crystal; space group; case; functional; remark; result
hexagonal La2O3; -; Si substituting for La paired with Zr substituting for La, in its lowest form at each charge; HSE06; not checked against measurements; "ΔE_f (q = +2, E_F = E_VBM) at a hydrostatic volume change ΔV/V_0 = -1.5% -71 meV; ΔE_f (q = +2, E_F = E_VBM) at a hydrostatic volume change ΔV/V_0 = +1.5% 36 meV; ΔE_form (-2% biaxial strain, (001) plane, q = +2, E_F at VBM) -828 meV; ΔE_form (+2% biaxial strain, (001) plane, q = +2, E_F at VBM) 750 meV; E_form(ε = -1%) − E_form(ε = 0), uniaxial σ ∥ [100], q = +2, E_F = E_V, lowest-energy orientation -5 meV; E_form(ε = +1%) − E_form(ε = 0), uniaxial σ ∥ [100], q = +2, E_F = E_V, lowest-energy orientation 84 meV"
cubic diamond (C); -; substitutional Be atom paired with a substitutional Ge atom, in its lowest form at each charge; HSE06; -; "ΔE_f (q = 0) at a hydrostatic volume change ΔV/V_0 = -1.5% 484 meV; ΔE_f (q = 0) at a hydrostatic volume change ΔV/V_0 = +1.5% -479 meV; ΔE_f at -2% biaxial strain in the (001) plane, lowest-energy defect orientation, q = 0 1102 meV; ΔE_f at +2% biaxial strain in the (001) plane, lowest-energy defect orientation, q = 0 -1158 meV; formation energy at -1% strain under [110] uniaxial stress relative to the unstrained crystal, charge state 0, energetically most favourable orientation 145 meV; formation energy at +1% strain under [110] uniaxial stress relative to the unstrained crystal, charge state 0, energetically most favourable orientation -400 meV"
rhombohedral LaAlO3; R-3c; Mg substituting for Al paired with H in an interstitial position, in its lowest form at each charge; HSE06; "rough, as the host's stress is far from linear; the supercell may bias an open shell's anisotropy; not checked against measurements"; "ΔE_f (q = +1, E_F = E_VBM) at a hydrostatic volume change ΔV/V_0 = -1.5% 209 meV; ΔE_f (q = +1, E_F = E_VBM) at a hydrostatic volume change ΔV/V_0 = +1.5% -209 meV; ΔE_form (+2% biaxial strain, (001) plane, q = +1, E_F at VBM) -517 meV; E_form(ε = -1%) − E_form(ε = 0), uniaxial σ ∥ [100], q = +1, E_F = E_V, lowest-energy orientation 128 meV; E_form(ε = +1%) − E_form(ε = 0), uniaxial σ ∥ [100], q = +1, E_F = E_V, lowest-energy orientation -32 meV"
m-ZrO2; -; Nb substituting for Zr paired with Si substituting for Zr, in its lowest form at each charge; HSE06; not checked against measurements; "ΔE_f (q = +1, E_F = E_VBM) at a hydrostatic volume change ΔV/V_0 = -1.5% -107 meV; ΔE_f (q = +1, E_F = E_VBM) at a hydrostatic volume change ΔV/V_0 = +1.5% 87 meV; ΔE_form (-2% biaxial strain, (001) plane, q = +1, E_F at VBM) -471 meV; ΔE_form (+2% biaxial strain, (001) plane, q = +1, E_F at VBM) 175 meV; change in defect formation energy at -1% strain under uniaxial stress along [100], charge state +1, Fermi level at the VBM -30 meV; change in defect formation energy at +1% strain under uniaxial stress along [100], charge state +1, Fermi level at the VBM 24 meV"
diamond cubic Si; -; substitutional As atom paired with a substitutional Se atom, in its lowest form at each charge; HSE06; -; "ΔE_f (q = 0) at a hydrostatic volume change ΔV/V_0 = -1.5% 66 meV; ΔE_f (q = 0) at a hydrostatic volume change ΔV/V_0 = +1.5% -70 meV; ΔE_f at -2% biaxial strain in the (001) plane, lowest-energy defect orientation, q = 0 42 meV; ΔE_f at +2% biaxial strain in the (001) plane, lowest-energy defect orientation, q = 0 -192 meV; formation energy at -1% strain under [110] uniaxial stress relative to the unstrained crystal, charge state 0, energetically most favourable orientation -18 meV; formation energy at +1% strain under [110] uniaxial stress relative to the unstrained crystal, charge state 0, energetically most favourable orientation -67 meV"
4H-SiC; P63mc; Ga on Si's site next to P on C's site, in its lowest form at each charge; HSE06; not checked against measurements; "ΔE_f (q = 0) at a hydrostatic volume change ΔV/V_0 = -1.5% 341 meV; ΔE_f (q = 0) at a hydrostatic volume change ΔV/V_0 = +1.5% -332 meV; strain-induced shift in formation energy under -2% in-plane biaxial strain on (001), charge state q = 0 814 meV; strain-induced shift in formation energy under +2% in-plane biaxial strain on (001), charge state q = 0 -773 meV; formation energy at -1% strain under [100] uniaxial stress relative to the unstrained crystal, charge state 0, energetically most favourable orientation 150 meV; formation energy at +1% strain under [100] uniaxial stress relative to the unstrained crystal, charge state 0, energetically most favourable orientation -170 meV"
monoclinic Ga2O3; -; Cl substituting for O paired with Fe substituting for Ga, in its lowest form at each charge; HSE06; "the supercell may bias an open shell's anisotropy; not checked against measurements"; "ΔE_f (q = 0) at a hydrostatic volume change ΔV/V_0 = -1.5% 234 meV; ΔE_f (q = 0) at a hydrostatic volume change ΔV/V_0 = +1.5% -229 meV; strain-induced shift in formation energy under -2% in-plane biaxial strain on (001), charge state q = 0 374 meV; strain-induced shift in formation energy under +2% in-plane biaxial strain on (001), charge state q = 0 -358 meV; change in defect formation energy at -1% strain under uniaxial stress along [100], charge state 0 30 meV; change in defect formation energy at +1% strain under uniaxial stress along [100], charge state 0 -29 meV"
zinc blende GaAs; -; Bi substituting for Ga, in its lowest form at each charge; HSE06; -; "ΔE_f (q = +1, E_F = E_VBM) at a hydrostatic volume change ΔV/V_0 = -1.5% 148 meV; ΔE_f (q = +1, E_F = E_VBM) at a hydrostatic volume change ΔV/V_0 = +1.5% -142 meV; ΔE_form (-2% biaxial strain, (001) plane, q = +1, E_F at VBM) 300 meV; ΔE_form (+2% biaxial strain, (001) plane, q = +1, E_F at VBM) -88 meV; change in defect formation energy at -1% strain under uniaxial stress along [110], charge state +1, Fermi level at the VBM 111 meV; change in defect formation energy at +1% strain under uniaxial stress along [110], charge state +1, Fermi level at the VBM -24 meV"
monoclinic HfO2; P21/c; La substituting for Hf paired with a missing O atom, in its lowest form at each charge; HSE06; not checked against measurements; "ΔE_f (q = -1, E_F = E_VBM) at a hydrostatic volume change ΔV/V_0 = -1.5% 188 meV; ΔE_f (q = -1, E_F = E_VBM) at a hydrostatic volume change ΔV/V_0 = +1.5% -184 meV; ΔE_form (-2% biaxial strain, (001) plane, q = -1, E_F at VBM) 413 meV; ΔE_form (+2% biaxial strain, (001) plane, q = -1, E_F at VBM) -403 meV; change in defect formation energy at -1% strain under uniaxial stress along [100], charge state -1, Fermi level at the VBM 82 meV; change in defect formation energy at +1% strain under uniaxial stress along [100], charge state -1, Fermi level at the VBM -90 meV"
w-AlN; -; Sc substituting for Al paired with Y substituting for Al, in its lowest form at each charge; HSE06; not checked against measurements; "ΔE_f (q = -1, E_F = E_VBM) at a hydrostatic volume change ΔV/V_0 = -1.5% 442 meV; ΔE_f (q = -1, E_F = E_VBM) at a hydrostatic volume change ΔV/V_0 = +1.5% -433 meV; ΔE_form (-2% biaxial strain, (001) plane, q = -1, E_F at VBM) 1078 meV; ΔE_form (+2% biaxial strain, (001) plane, q = -1, E_F at VBM) -1162 meV; E_form(ε = -1%) − E_form(ε = 0), uniaxial σ ∥ [100], q = -1, E_F = E_V, lowest-energy orientation 185 meV; E_form(ε = +1%) − E_form(ε = 0), uniaxial σ ∥ [100], q = -1, E_F = E_V, lowest-energy orientation -225 meV"